First-principles data

aqueous GeH2(OH)-TeGeH3, before any attack on the bond shown by the dash
functional: ωB97M-V/SMD//B3LYP-D4
Ge-Te Wiberg bond order (bond to the leaving group): 1.01
intrinsic atomic orbital partial charge on the central germanium atom: 0.75 e
partial charge on the leaving tellurium from intrinsic atomic orbital analysis: -0.18 e
highest occupied molecular orbital (HOMO) energy: -8.332 eV
lowest unoccupied MO energy (orbital may be spatially diffuse): 0.651 eV